Simulation summary

When Ga$_2$InP$_3$ (space group I$\bar{4}$m2) is calculated with PBEsol (remark: doubtful), the orientationally averaged electronic relative permittivity ε$_r$,∞ is 10.99 and the long-wavelength index of refraction (isotropic average) is 3.316.